IrBiTe (Pmn21); optB88-vdW; density of states within about 0.2 eV of the Fermi level: 0.210 states/eV per atom
LaZr2Ru2 (I4/mmm); vdW-DF (remark: doubtful: it includes the strain energy of another functional's geometry); energy of formation: -0.4 eV per atom